Simulation summary

At the hybrid DFT (HSE06) level, a Ca–Sn defect pair (CaGa–SnGa) in alpha-GaN (defect charge +1, electron spin 1/2, point symmetry ~C1) shows a total calcium spin population of 0.04 electrons, a total gallium spin population of -0.02 electrons, a total nitrogen spin population of 0.98 electrons and a total tin spin population of 0.00 electrons.